DFT results

crystal  system  theory  remark  result
amorphous In-Zn oxide (In:Zn = 2:1)  In atom (bonded to 5 O at 2.02 to 2.30 Å), defect-free, quenched sample 7  LAK on r²SCAN geometries  such values missed their lab check, which had only other elements; a learned potential made the glass  quadrupole coupling C_Q of ¹¹⁵In -211 MHz
amorphous In-Zn oxide (In:Zn = 5:1)  In atom (bonded to 6 O at 2.11 to 2.54 Å), defect-free, quenched sample 5  LAK on r²SCAN geometries  such values missed their lab check, which had only other elements; a learned potential made the glass  quadrupole coupling C_Q of ¹¹⁵In -251 MHz
amorphous multicomponent oxide with In, Ga and Zn cations in a mole ratio of 3:1:1  In atom (bonded to 6 O; 3.65 Å from the defect) at an O vacancy holding one H (charge -1; as H on metal; the missing O was bonded to 2 In and 2 Zn; nearest metals Zn at 1.7 Å, Zn at 1.9 Å, In at 2.4 Å, Zn at 2.5 Å and Ga at 3.2 Å)  LAK on r²SCAN geometries  such values missed their lab check, which had only other elements; a learned potential made the glass; it may ionize in a larger cell; metals trap two of the electrons, and in HSE06 such forms are almost never as stable as charge +1; includes a lasting rearrangement of the glass  quadrupole coupling C_Q of ¹¹⁵In -168 MHz
amorphous In-Ga-Zn oxide (In:Ga:Zn = 10:1:1)  In atom (bonded to 5 O; 2.22 Å from the defect) at an O vacancy (charge +2; the missing O was bonded to 2 In and 1 Zn; nearest metals Zn at 1.9 Å, In at 2.2 Å, In at 2.3 Å, In at 3.2 Å and In at 3.5 Å)  HSE06 on r²SCAN geometries  such values missed their lab check, which had only other elements; a learned potential made the glass  quadrupole coupling C_Q of ¹¹⁵In 199 MHz
a-InGaO (In:Ga = 2:1)  In atom (bonded to 6 O; 3.89 Å from the defect) at an O vacancy (charge +2; the missing O was bonded to 4 In; nearest metals In at 1.8 Å, In at 2.3 Å, In at 2.5 Å, In at 2.8 Å and Ga at 3.5 Å)  r2SCAN meta-GGA  such values missed their lab check, which had only other elements; a learned potential made the glass; includes a lasting rearrangement of the glass  quadrupole coupling C_Q of ¹¹⁵In 188 MHz; field-gradient asymmetry η 0.67
a-InZnO (In:Zn = 1:2)  In atom (bonded to 6 O; 3.41 Å from the defect) at interstitial H (charge +1; as a hydroxyl; nearest metals Zn at 2.2 Å, Zn at 2.5 Å, In at 2.6 Å, In at 2.6 Å and In at 2.8 Å)  LAK on r²SCAN geometries  such values missed their lab check, which had only other elements; a learned potential made the glass; the sign means little, as η is near 1  quadrupole coupling C_Q of ¹¹⁵In 131 MHz
amorphous In-Ga oxide (In:Ga = 3:1)  In atom (neighbours O at 2.07, 2.11, 2.12 and 2.14 Å; H at 1.88 Å; nearest metal Ga at 3.04 Å; 1.88 Å from the defect) at an O vacancy holding one H (charge +1; as H on metal; the missing O was bonded to 4 In; nearest metals In at 2.0 Å, In at 2.2 Å, In at 2.4 Å, In at 2.6 Å and In at 3.3 Å)  HSE06 on r²SCAN geometries  such values missed their lab check, which had only other elements; a learned potential made the glass; the sign means little, as η is near 1  quadrupole coupling C_Q of ¹¹⁵In -252 MHz; field-gradient asymmetry η 0.88
amorphous multicomponent oxide with In, Ga and Zn cations in a mole ratio of 2:1:3  In atom (bonded to 6 O; 2.50 Å from the defect) at interstitial H (charge -1; as a hydroxyl; nearest metals In at 2.5 Å, In at 2.5 Å, Zn at 2.9 Å, In at 2.9 Å and Zn at 3.0 Å)  r2SCAN meta-GGA  such values missed their lab check, which had only other elements; a learned potential made the glass; metals trap two of the electrons, and in HSE06 such forms are almost never as stable as charge +1; includes a lasting rearrangement of the glass  quadrupole coupling C_Q of ¹¹⁵In 154 MHz; field-gradient asymmetry η 0.56
amorphous In-Ga-Zn oxide (In:Ga:Zn = 2:3:1)  In atom (bonded to 5 O; 3.42 Å from the defect) at an O vacancy holding two H (charge +2; as one H on metal and a hydroxyl; the missing O was bonded to 1 In and 2 Ga; nearest metals Ga at 1.9 Å, In at 2.1 Å, Ga at 2.5 Å, In at 3.1 Å and Ga at 3.5 Å)  HSE06 on r²SCAN geometries  such values missed their lab check, which had only other elements; a learned potential made the glass  quadrupole coupling C_Q of ¹¹⁵In 183 MHz
amorphous In2O3 (a-In2O3)  In atom (bonded to 6 O; 3.08 Å from the defect) at two interstitial H from a split H2 (charge 0; as one H on metal and a hydroxyl; the metals nearest to either H are In at 1.9 Å, In at 2.1 Å, In at 2.6 Å, In at 2.6 Å and In at 3.1 Å)  LAK on r²SCAN geometries  such values missed their lab check, which had only other elements; a learned potential made the glass; includes a lasting rearrangement of the glass  quadrupole coupling C_Q of ¹¹⁵In -218 MHz
a-InZnO (In:Zn = 1:1)  In atom (bonded to 6 O; 3.58 Å from the defect) at an O vacancy holding one H (charge +1; as H on metal; the missing O was bonded to 2 In and 2 Zn; nearest metals Zn at 1.9 Å, In at 2.1 Å, Zn at 2.6 Å, In at 3.0 Å and In at 3.6 Å)  HSE06 on r²SCAN geometries  such values missed their lab check, which had only other elements; a learned potential made the glass  quadrupole coupling C_Q of ¹¹⁵In -245 MHz
amorphous multicomponent oxide with In, Ga and Zn cations in a mole ratio of 3:2:1  In atom (bonded to 6 O; 3.71 Å from the defect) at an O vacancy holding one H (charge +1; as H on metal; the missing O was bonded to 4 In; nearest metals In at 2.0 Å, In at 2.2 Å, In at 2.2 Å, In at 2.3 Å and Ga at 3.3 Å)  r2SCAN meta-GGA  such values missed their lab check, which had only other elements; a learned potential made the glass  quadrupole coupling C_Q of ¹¹⁵In 260 MHz; field-gradient asymmetry η 0.14
a-InGaO (In:Ga = 1:2)  In atom (bonded to 4 O; to 5 O without the defect; 2.69 Å from the defect) at an O vacancy (charge 0; the missing O was bonded to 2 In and 1 Ga; nearest metals In at 1.6 Å, Ga at 1.8 Å, In at 2.7 Å, Ga at 3.0 Å and Ga at 3.3 Å)  HSE06 on r²SCAN geometries  such values missed their lab check, which had only other elements; a learned potential made the glass  quadrupole coupling C_Q of ¹¹⁵In 296 MHz
amorphous In-Ga-Zn oxide (In:Ga:Zn = 1:3:6)  In atom (bonded to 5 O; to 6 O without the defect; 2.45 Å from the defect) at an O vacancy holding one H (charge -1; as H on metal; the missing O was bonded to 3 In and 1 Zn; nearest metals In at 2.1 Å, Zn at 2.3 Å, In at 2.4 Å, In at 2.4 Å and In at 3.1 Å)  r2SCAN meta-GGA  such values missed their lab check, which had only other elements; a learned potential made the glass; it may ionize in a larger cell; metals trap two of the electrons, and in HSE06 such forms are almost never as stable as charge +1  quadrupole coupling C_Q of ¹¹⁵In -171 MHz; field-gradient asymmetry η 0.73
a-InGaO (In:Ga = 1:1)  In atom (bonded to 4 O and 1 H; to 5 O without the defect; 1.89 Å from the defect) at an O vacancy holding one H (charge +1; as H on metal; the missing O was bonded to 1 In and 2 Ga; nearest metals Ga at 1.6 Å, In at 2.2 Å, Ga at 2.8 Å, In at 3.4 Å and Ga at 3.6 Å)  LAK on r²SCAN geometries  such values missed their lab check, which had only other elements; a learned potential made the glass; includes a lasting rearrangement of the glass; the sign means little, as η is near 1  quadrupole coupling C_Q of ¹¹⁵In 249 MHz